First-principles data

Q: What does vdW-DF3-opt1 give for Pb3Cd2S2Se3 (R3m, No. 160) (remark: doubtful)?
A: The electron effective mass m* is 0.15 m0.